Simulation summary

- 3C-SiC (F-43m), Fe on Si's site, 3C polytype, charge +2, spin 1, about Td symmetry, nucleus: Si with 4 C at 1.88 to 1.89 Å, 5.34 Å from the atom with the most spin, mean of 12 alike: DD-PBE0 on HSE06 geometries (remark: may be spin-contaminated) spin density integrated over the atom's Voronoi cell 0.000 electrons